Computed values

Sr2O(CN2) (R-3m), holes by HSE06 + spin-orbit coupling => maximum PF/τ at 300 K 17 ×10¹⁰ W/(m K² s), maximum PF/τ at 600 K 36 ×10¹⁰ W/(m K² s), maximum PF/τ at 900 K 42 ×10¹⁰ W/(m K² s)
NaLiSi$_2$O$_5$·2H$_2$O (C2/c), electrons by HSE06 + spin-orbit coupling => maximum PF/τ at 300 K 3.0 ×10¹⁰ W/(m K² s), maximum PF/τ at 600 K 8.3 ×10¹⁰ W/(m K² s), maximum PF/τ at 900 K 15 ×10¹⁰ W/(m K² s)
Ag2SnSe2S (Cmc21), electrons by r2SCAN + spin-orbit coupling (remark: The undoped crystal's own electrons and holes change the coefficient by 10 μV/K or more up to 10¹⁸ per cm³ at 600 K and up to 10¹⁹ at 900 K, and the second set's often at heavier doping and lower temperature too. Those values hang on the gap, and on giving electrons and holes the same relaxation time. r2SCAN usually makes a gap too narrow. HSE06 gives these bands a gap of 0.80 eV) => maximum PF/τ at 300 K 1.0 ×10¹⁰ W/(m K² s), maximum PF/τ at 600 K 2.8 ×10¹⁰ W/(m K² s), maximum PF/τ at 900 K 5.0 ×10¹⁰ W/(m K² s)
Ag$_2$PdCl$_4$ (silver tetrachloropalladate) (Cmce), holes by r2SCAN + spin-orbit coupling (remark: The undoped crystal's own electrons and holes change the coefficient by 10 μV/K or more up to 10¹⁸ per cm³ at 900 K, and the second set's often at heavier doping and lower temperature too. Those values hang on the gap, and on giving electrons and holes the same relaxation time. r2SCAN usually makes a gap too narrow. HSE06 gives these bands a gap of 2.32 eV) => maximum S²σ/τ at 300 K for abs(S) ≥ 100 μV/K 17 ×10¹⁰ W/(m K² s)
2H-molybdenum ditelluride, holes by HSE06 + spin-orbit coupling => maximum PF/τ at 300 K 12 ×10¹⁰ W/(m K² s), maximum PF/τ at 600 K 25 ×10¹⁰ W/(m K² s), maximum PF/τ at 900 K 42 ×10¹⁰ W/(m K² s)
Na$_3$AlP$_2$ (Ibam), electrons by r2SCAN + spin-orbit coupling => maximum PF/τ at 300 K 8.3 ×10¹⁰ W/(m K² s), maximum PF/τ at 600 K 28 ×10¹⁰ W/(m K² s), maximum PF/τ at 900 K 50 ×10¹⁰ W/(m K² s)
BaPt(PO$_4$)$_2$ (C2/m), holes by HSE06 + spin-orbit coupling => maximum PF/τ at 300 K 8.0 ×10¹⁰ W/(m K² s), maximum PF/τ at 600 K 15 ×10¹⁰ W/(m K² s), maximum PF/τ at 900 K 17 ×10¹⁰ W/(m K² s)
Cu$_2$ZnSnTe$_3$Se (Cm), electrons by r2SCAN + spin-orbit coupling (remark: The undoped crystal's own electrons and holes change the coefficient by 10 μV/K or more up to 10¹⁹ per cm³ at 300 K, up to 10²⁰ at 600 K and up to 10²⁰ at 900 K, and the second set's often at heavier doping and lower temperature too. Those values, of which some even have their sign reversed, hang on the overlap, and on giving electrons and holes the same relaxation time. r2SCAN can close a real gap. HSE06 gives these bands a gap of 0.27 eV) => maximum PF/τ at 300 K 2.8 ×10¹⁰ W/(m K² s), maximum PF/τ at 600 K 10 ×10¹⁰ W/(m K² s), maximum PF/τ at 900 K 19 ×10¹⁰ W/(m K² s)
SrSiTeO$_6$ (P312), holes by HSE06 + spin-orbit coupling (remark: The holes are so heavy that they may hop rather than move in bands, which the calculation assumes) => maximum PF/τ at 300 K 22 ×10¹⁰ W/(m K² s), maximum PF/τ at 600 K 22 ×10¹⁰ W/(m K² s), maximum PF/τ at 900 K 20 ×10¹⁰ W/(m K² s)
NaSmTe2 (R-3m), holes by HSE06 => maximum S²σ/τ at 300 K for abs(S) ≥ 100 μV/K 12 ×10¹⁰ W/(m K² s)
SrSnF$_4$ (P4/nmm), holes by r2SCAN + spin-orbit coupling => maximum PF/τ at 300 K 22 ×10¹⁰ W/(m K² s), maximum PF/τ at 600 K 33 ×10¹⁰ W/(m K² s), maximum PF/τ at 900 K 39 ×10¹⁰ W/(m K² s)
Sr$_3$Lu$_2$O$_6$ (I4/mmm), electrons by r2SCAN + spin-orbit coupling => maximum PF/τ at 300 K 5.8 ×10¹⁰ W/(m K² s), maximum PF/τ at 600 K 17 ×10¹⁰ W/(m K² s), maximum PF/τ at 900 K 28 ×10¹⁰ W/(m K² s)
Cu2MoSe4 (I-42m), holes by HSE06 + spin-orbit coupling => maximum S²σ/τ at 300 K for abs(S) ≥ 100 μV/K 8.3 ×10¹⁰ W/(m K² s)
SrNiC$_2$ (Amm2), holes by HSE06 + spin-orbit coupling => maximum S²σ/τ at 300 K for abs(S) ≥ 100 μV/K 5.7 ×10¹⁰ W/(m K² s)
Cd$_2$ZnTe$_3$ (Cc), holes by HSE06 + spin-orbit coupling => maximum PF/τ at 300 K 5.7 ×10¹⁰ W/(m K² s), maximum PF/τ at 600 K 17 ×10¹⁰ W/(m K² s), maximum PF/τ at 900 K 30 ×10¹⁰ W/(m K² s)
Ag$_4$TeO$_5$ (I4/m), holes by r2SCAN + spin-orbit coupling (remark: The undoped crystal's own electrons and holes change the coefficient by 10 μV/K or more up to 10¹⁹ per cm³ at 300 K, up to 10²¹ at 600 K and up to 10²¹ at 900 K, and the second set's often at heavier doping and lower temperature too. Those values, of which some even have their sign reversed, hang on the gap, and on giving electrons and holes the same relaxation time. r2SCAN usually makes a gap too narrow. HSE06 gives these bands a gap of 0.86 eV) => maximum PF/τ at 300 K 15 ×10¹⁰ W/(m K² s), maximum PF/τ at 600 K 25 ×10¹⁰ W/(m K² s), maximum PF/τ at 900 K 16 ×10¹⁰ W/(m K² s)